Task: estimate the PET-MAD-S 1.6 (machine-learned potential) result for HfNbN2 (P63/mmc).
Answer: bulk modulus 250 GPa